1. AlEt3 adsorbed on β-Si3N4(0001) with 6.0 OH and 6.0 NH per nm², molecular adsorbate, areal density 0.67 nm⁻²: RPBE-D3//r2SCAN+rVV10 (remark: not checked against measurements; counts from the monomer, though the vapour can be largely dimers; the surface is metastable, as it has a lower form) binding energy to the surface (negative if bound) -1.03 eV
2. Si-terminated TiSi(210) (lattice parameters b < c < a) covered with atomic fluorine, 0.97 nm² surface supercell: rev-vdW-DF2 (remark: not checked against measurements; the surface itself rearranges) adsorbate formation energy averaged over the layer, 16.4 nm⁻², with the chemical potential set by F<sub>2</sub>(g) -3.74 eV
3. thermal ALD of CoSi on Co/Si-terminated CoSi(100) using CpCo(CO)2 followed by SiH<sub>4</sub>, doses: 10 Pa for 2 s then 100 Pa for 10 s, with 5 s purges: a mean-field microkinetic model on optB88-vdW//rev-vdW-DF2 (worse than guessing on published processes) (remark: this model missed its lab check; growth from the precursor alone may be false; the model has no sink for the precursor's carbon, so any that stays limits growth; no growth of CoSi, with solid SiC favoured; that may be false, as this functional puts deposition too far uphill) net Co GPC at 100 °C 0.00 atoms/nm², net Si GPC at 100 °C 0.00 atoms/nm², net Co GPC at 200 °C 0.00 atoms/nm², net Si GPC at 200 °C 0.00 atoms/nm²
4. the aqueous oxidation of the Si-Si bond of Si(SiH3)2(OH)-SiH3 (a cluster model of silicon) by H2O2 with F⁻, 3 further explicit waters, etchant at 1 mol/L, its parts already together, multistep oxidation: ωB97M-V/C-PCM//B3LYP-D4 (remark: this method missed its lab check; the change with temperature is unreliable) lg(k/s⁻¹) per bond from Eyring theory at 80 °C and c(preassociated etchant) = 1 mol/L 1.2
5. adsorbed O atom (O_ad) on free-standing monolayer 1T-SnS<sub>2</sub>: rev-vdW-DF2 (remark: the same atoms are lower as another defect; one charge is never the lowest in HSE06 (negative U); such values missed their lab check) charge-state transition level (2+/+) referenced to the VBM -0.15 eV, charge-state transition level (2+/+) under the CBM 1.64 eV, absolute (+2/+1) transition level (vacuum level = 0) -7.10 eV, charge-state transition level (+/0) referenced to the VBM -0.08 eV, charge-state transition level (+/0) under the CBM 1.56 eV, absolute (+1/0) transition level (vacuum level = 0) -7.02 eV
6. amorphous 4:2:3 indium-gallium-zinc oxide, O atom (bonded to 2 In and 1 Zn; to 3 In and 1 Zn without the defect; 2.57 Å from the defect) at an O vacancy holding one H (charge -1; as H on metal; the missing O was bonded to 1 In, 1 Ga and 2 Zn; nearest metals Ga at 1.7 Å, Zn at 2.1 Å, In at 2.5 Å, Zn at 2.9 Å and Zn at 3.5 Å): r²SCAN (remark: such values missed their lab check; a learned potential made the glass; it may ionize in a larger cell; metals trap two of the electrons, and in HSE06 such forms are almost never as stable as charge +1) ¹⁷O C_Q 4.42 MHz, quadrupole asymmetry parameter η 0.21
7. perovskite SrZrO<sub>3</sub> with 2 Sr replaced by Ba in a supercell of 8 formula units, unstressed P21/m structure, one quasi-random configuration, a ≤ b ≤ c in pseudocubic notation: PBEsol on r2SCAN+rVV10 geometries (remark: not checked against measurements) average Born effective charge of Ba along the a axis 2.65 e, mean Born charge of barium in the b direction 2.77 e, average Born effective charge of Ba along the c axis 2.58 e, average Born effective charge of Sr along the a axis 2.47 e, mean Born charge of strontium in the b direction 2.48 e, average Born effective charge of Sr along the c axis 2.63 e
8. 4H-SiC (space group P6<sub>3</sub>mc), indium substituting for carbon (InC), Wyckoff 2b site, 4-fold coordinated by Si, mean neighbour distance 1.88 Å: r²SCAN (remark: this charge state isn't settled) shortest In–Si bond length, q = +3 2.36 angstrom, displacement of In from the lattice site in charge state +3 0.06 angstrom, shortest In–Si bond length, q = +2 2.34 angstrom, displacement of In from the lattice site in charge state +2 0.02 angstrom, shortest In–Si bond length, q = +1 2.29 angstrom, displacement of In from the lattice site in charge state +1 0.05 angstrom
9. amorphous InGaZnO<sub>4</sub> with a low mass density of 5.24 g cm⁻³, O atom (neighbours Ga at 1.83 Å (which has 4 O), Ga at 1.89 Å (5 O), Ga at 1.95 Å (5 O)), defect-free, melt-quenched sample 1, broadened by 1 eV, energy scale aligned to the experimental peak of ZnO: r2SCAN with half a core hole (remark: such values missed their lab check; a learned potential made the glass) X-ray absorption onset E<sub>onset</sub> at the O K edge (0.25 Mb criterion) 533.12 eV, O K-edge XAS centroid (528–548 eV) 539.66 eV, position of the 1st of 4 absorption peaks at the O K edge 535.3 eV, E<sub>peak</sub> (O K-edge XAS, 2nd of 4 peaks) 536.5 eV, O K-edge XANES peak position (peak 3 of 4) 539.4 eV, O K-edge XANES peak energy (peak 4 of 4) 541.5 eV
10. In<sub>3</sub>Zr (space group I4/mmm), r²SCAN geometry: HSE06 + Boltzmann transport with a constant mean free path (remark: the same calculation in r2SCAN missed its lab check; so anisotropic that a polycrystal's value can lie far from the mean) n<sub>H</sub>(295 K) from the magnitude of the mean Hall coefficient 4.81 ×10²² cm⁻³, 295 K Hall mobility per nm of MFP 0.573 cm2/V·s
11. free-standing (110) slab of tetragonal (P42/nmc) HfO<sub>2</sub> with 6 cation layers, H<sub>2</sub>O adsorbed on both surfaces at 1 per 26 Å² each, indexed to lattice parameters 3.6, 3.6 and 5.2 Å: one-shot HSE06 on r2SCAN+rVV10 orbitals and geometries (remark: not checked against measurements) energy of the parent bulk crystal relative to the bulk monoclinic (P21/c) phase 155.5 meV per cation
12. monoclinic ZrO<sub>2</sub>(-111), hydroxylated (4.5 bridging OH per nm²), reaction O-H* + Hf(NMe2)4 → O-Hf(NMe2)3* + HNMe2 (Hf(NMe2)4 = tetrakis(dimethylamido)hafnium) at a full inhibitor layer of ethanol (bound by EtOH + OH* → C2H5O* + H2O; 4.5 per nm²), less one molecule per cell,, 1.33 nm² surface unit cell: rev-vdW-DF2//r2SCAN+rVV10 (remark: not checked against measurements) E<sub>TS</sub> − E(separated reactants) -0.63 eV, barrier height measured from the adsorbed state 0.11 eV, ΔE‡ shift of the TS level by the inhibitor (inhibited − uninhibited, best site on each) 1.25 eV, energy of the adsorbed products relative to the separated reactants -1.64 eV, reaction energy from the separated reactants to the separated products -1.05 eV
13. gaseous SeO2(OH)2, name: dihydroxodioxoselenium: CCSD(T)//ωB97X-D3(BJ) (remark: not checked against measurements) vertical ionization energy 12.15 eV, adiabatic ionization potential 11.40 eV, EA_v 0.18 eV, adiabatic electron affinity EA_ad 1.63 eV, E(neutral) − E(anion) at the anion's equilibrium geometry 3.58 eV
14. the reaction W((CH3)3CN)(N(CH3)2)2* → W((CH3)3CN)(N(CH3)2)* + N(CH3)2* on W(110): harmonic transition-state theory on RPBE//rev-vdW-DF2 base-10 logarithm of the forward reaction rate constant in s⁻¹ at 200 °C 2.9, base-10 logarithm of the forward reaction rate constant in s⁻¹ at 300 °C 4.8, base-10 logarithm of the forward reaction rate constant in s⁻¹ at 400 °C 6.1, log10 of the reverse rate constant in s⁻¹ at 300 °C, per site at unit coverages -1.5
15. amorphous ternary oxide containing indium and zinc in a mole ratio of 2 to 1, O atom (of a hydroxyl; neighbours In at 2.18 Å (which has 5 O), In at 2.30 Å (6 O), In at 2.63 Å (6 O); H at 0.978 Å; 0.98 Å from the defect) at interstitial H (charge +1; as a hydroxyl; nearest metals Zn at 2.7 Å, In at 2.7 Å, In at 2.9 Å, Zn at 3.0 Å and In at 3.2 Å): r2SCAN ΔSCF (remark: a learned potential made the glass; without the cell's charged background, about 0.2 eV higher per unit of positive charge) O 1s BE shift vs. mean O BE of the defect-free film 1.40 eV
16. clean anatase TiO<sub>2</sub>(101) surface, ordered monolayer of the carboxylic acid C5H10O2 (R-COOH → RCOO* + H*, R = butyl, H* on a surface anion): rev-vdW-DF2 (remark: not checked against measurements; a small difference, which magnifies errors; at one density or more, protons moved, so the layer isn't quite the equation's product) reaction energy ΔE<sub>r</sub> per molecule inserted into the monolayer (from 3.45 to 5.17 molecules/nm², negative if downhill) -1.4 eV
17. substrate-free Hf<sub>0.5</sub>Zr<sub>0.5</sub>O<sub>2</sub> film 8 cation layers thick, cut parallel to the (110) plane of the monoclinic P21/c crystal, alternating Hf and Zr planes, 2 O per surface per 38 Å² cell replaced by 2 F each: LDA on r2SCAN+rVV10 geometries (remark: not checked against measurements) surface formation energy (mean of both faces, relative to the crystal and free HF and H2O at 0 K) -0.3 J/m2, energy above the monoclinic bulk (space group P21/c), with HF and H<sub>2</sub>O referenced to the free molecules at 0 K -84.5 meV per cation, energy of the parent bulk crystal relative to the bulk monoclinic (P21/c) phase 0.3 meV per cation, surface reaction energy for HF on the bare film, per O swapped for 2 F with H<sub>2</sub>O eliminated (negative if downhill) -2.293 eV, abs. face-to-face vacuum-level offset 0.04 eV
18. GaAs (space group F-43m), ordered alloy with Zn on 1 of 8 Ga sites, neutral Ga7ZnAs8 cell of symmetry F-43m, in shear on (111) along [11-2], other stresses relaxed: RPBE τ<sub>true</sub> at shear strain γ = 21% 4.09 GPa, τ<sub>true</sub> at shear strain γ = 24.5% 4.46 GPa, τ<sub>true</sub> at shear strain γ = 28% 4.74 GPa, τ<sub>true</sub> at shear strain γ = 31.5% 4.94 GPa, τ<sub>true</sub> at shear strain γ = 35% 5.05 GPa, τ<sub>true</sub> at shear strain γ = 38.5% 5.04 GPa
19. CH<sub>3</sub>C(O)<sub>2</sub>CHC(CH<sub>3</sub>)O_ads on iridium (111): rev-vdW-DF2 shortest O–Ir bond length between adsorbate and surface 1.98 angstrom, shortest C–Ir bond length between adsorbate and surface 2.11 angstrom, length of the longest C-C bond within the adsorbed species 1.60 angstrom, longest carbon-oxygen bond length in the adsorbate 1.40 angstrom
20. amorphous In-Ga-Zn oxide (In:Ga:Zn = 2:2:1), O atom (bonded to 1 In, 1 Ga and 1 Zn at 1.80 to 2.11 Å), defect-free, quenched sample 2: HSE06 on r2SCAN geometries (remark: such values missed their lab check; a learned potential made the glass) ¹⁷O C_Q 6.15 MHz
21. wurtzite-type CoO(0001) surface with a bridging OH coverage of 5.7 nm⁻² (model of the native oxide of Co), reaction O-H* + hexyne → O-(hexyne·H)* (hexyne = 3-hexyne), 1.40 nm² surface unit cell: optB88-vdW//r2SCAN+rVV10 (remark: not checked against measurements; this method nearly closes the oxide's gap) ΔE<sub>r</sub> for forming the adsorbed products from the non-interacting reactants, with the surface annealed -1.93 eV
22. O + Mn system (two neutral atoms in free space), b = 0 trajectory on the lowest electronic state found, as a function of relative translational energy: scalar-relativistic ωB97M-V (remark: not checked against measurements) r<sub>min</sub>(E = 1000 eV) 0.3723 angstrom, r<sub>min</sub>(E = 3000 eV) 0.231 angstrom
23. amorphous ternary oxide containing indium and zinc in a mole ratio of 1 to 5, Zn atom (bonded to 3 O; to 4 O without the defect; 1.71 Å from the defect) at an O vacancy (charge 0; the missing O was bonded to 1 In and 3 Zn; nearest metals Zn at 1.6 Å, Zn at 1.7 Å, In at 2.2 Å, Zn at 2.6 Å and Zn at 3.1 Å): LAK on r2SCAN geometries (remark: such values missed their lab check; a learned potential made the glass) C_Q (e²qQ/h) of ⁶⁷Zn -20.4 MHz
24. tetragonal Nb<sub>3</sub>Si: optB88-vdW//rev-vdW-DF2 ΔH<sub>f</sub>(298 K), harmonic approximation -0.379 eV per atom